Computed values

[LDA] MnBiSbTe4 in R3m, sheet, 2 layers: magnetic moment per atom = 0.71 Bohr magnetons per atom
[PBEsol] Co (cobalt), (001) slab, t ≈ 9 Å, outermost Co atoms replaced with Ru: magnetic moment per atom = 0.86 Bohr magnetons per atom
[r2SCAN] CoNiTi2O6 in R3: magnetic moment per atom = 0.31 Bohr magnetons per atom
[r2SCAN] CoAgAl in P3m1, (11-20) surface, 7.0 Å film: magnetic moment per atom = 0.59 Bohr magnetons per atom
[RPBE] manganese iron nitride MnFe3N in R-3m: magnetic moment per atom = 1.20 Bohr magnetons per atom
[revPBE] rubidium chromium fluoride Rb2CrF6 in Fm-3m: magnetic moment per atom = 0.22 Bohr magnetons per atom
[PBEsol] EuTe (europium telluride) in Fm-3m, (0 0 1)-oriented surface, 15.9 Å thick layer: magnetic moment per atom = 3.49 Bohr magnetons per atom
[PBE] EuAg3Au2 in Cmmm: magnetic moment per atom = 1.18 Bohr magnetons per atom
[PBEsol] MnCoS2 in R-3m, (11-20) surface, 3.4 Å film (remark: doubtful): magnetic moment per atom = 0.50 Bohr magnetons per atom
[LDA] iron cobalt nickel boride Fe2CoNiB2 in Cm: magnetic moment per atom = 0.94 Bohr magnetons per atom
[LDA] titanium vanadium oxide TiVO4, ultrathin sheet: magnetic moment per atom = 0.17 Bohr magnetons per atom
[LDA] FeCoN in Pmn21, (100) surface, 4.2 Å film: magnetic moment per atom = 0.84 Bohr magnetons per atom
[WC] lanthanum manganese ruthenium silicide LaMnRuSi2 in I-4m2: magnetic moment per atom = 0.51 Bohr magnetons per atom
[r2SCAN] L12 Fe3Pt(1 1 1) slab, 4.3 Å thick layer: magnetic moment per atom = 2.46 Bohr magnetons per atom
[WC] manganese vanadium oxide MnVO4 in Pmn21, (1 0 0)-oriented surface, 4.3 Å thick layer: magnetic moment per atom = 0.67 Bohr magnetons per atom
[r2SCAN] intermetallic Fe2Co, (010) slab, parent-cubic {110} orientation, thickness of about 8 Å, with replacement of the outermost iron by manganese: magnetic moment per atom = 2.73 Bohr magnetons per atom